Computed values

r2SCAN+rVV10 gives Cl/Cu(100) with 7.9 Cl atoms nm⁻² adsorbed on the originally clean surface (A = 1.01 nm² per surface cell) (remark: from a provisional projection) a ⟨ICOHP⟩ of intact Cu–Cu back bonds, before modification, surface Cu sites taking up 2 added Cl of -0.91 eV and a final-state average ICOHP of the unbroken back bonds to Cu of surface Cu atoms having 2 added Cl neighbors of -0.81 eV.